DFT results

crystal	space group	case	theory	result
Pt1 Se3 Ta1 Te1	Cm	-2% biaxial strain in the (100) plane	rev-vdW-DF2	theoretical bandgap energy 0.00 eV
BiBr$_{3}$ (bismuth bromide)	R-3	-	LDA (VWN)	electron effective mass m* 0.69 m₀